First-principles data

Pca2_1 Bi2MoO6(120) on C2/c Ta2O5(100)
functional: r²SCAN+rVV10
W_sep: 0.969 J m⁻²
shortest interatomic distance across the interface: 2.01 Å
interface dipole Δ: -0.821 eV

Fm-3m Al(100) on P-3m1 MgBe2N2(10-11)
functional: r²SCAN+rVV10
remark: this method failed a lab check: work of separation
W_sep: 0.638 J m⁻²

I4_1/amd BaCu2O2(001) on P-42_1m BaTe3(001)
functional: r²SCAN+rVV10
W_sep: 1.03 J m⁻²
shortest interatomic distance across the interface: 2.12 Å
interface dipole Δ: -1.86 eV

I4/mcm Hf2Ge(112) on Fm-3m Be2C(111)
functional: r²SCAN+rVV10
remark: this method failed a lab check: work of separation
W_sep: 1.72 J m⁻²

Fm-3m Ar(111) on Fd-3m Ge(111), coincidence cell 3
functional: r²SCAN+rVV10
W_sep: 0.148 J m⁻²
shortest interatomic distance across the interface: 3.62 Å
interface dipole Δ: -0.235 eV

P6/mmm ScB2(10-11) on R-3c Ga2O3(10-11), coincidence cell 3
functional: r²SCAN+rVV10
remark: this method failed a lab check: work of separation
W_sep: 2.78 J m⁻²

P6/mmm SrAg5(0001) on Pm-3m CoAl(110)
functional: r²SCAN+rVV10
W_sep: 2.41 J m⁻²
shortest interatomic distance across the interface: 2.53 Å
contact potential: -0.813 eV

I4/mcm Ta5Si3(110) on P3121 AlAsO4(01-12)
functional: r²SCAN+rVV10
remark: this method failed a lab check: work of separation
W_sep: 2.98 J m⁻²

F-43m GaAs(110) on R-3m CuInO2(11-20), coincidence cell 2
functional: r²SCAN+rVV10
W_sep: 1.25 J m⁻²
shortest interatomic distance across the interface: 1.94 Å
interface dipole Δ: 0.759 eV

Pm-3m Cu3Au(100) on Pnma TiSi(001)
functional: r²SCAN+rVV10
W_sep: 3.27 J m⁻²
shortest interatomic distance across the interface: 2.22 Å
contact potential: 0.599 eV

P2_13 CoSi(110) on Fm-3m BaF2(110), coincidence cell 2
functional: r²SCAN+rVV10
remark: this method failed a lab check: work of separation
W_sep: 0.457 J m⁻²

Fm-3m TiN(100) on R-3m RbLaSe2(10-14)
functional: r²SCAN+rVV10
remark: this method failed a lab check: work of separation
W_sep: 0.711 J m⁻²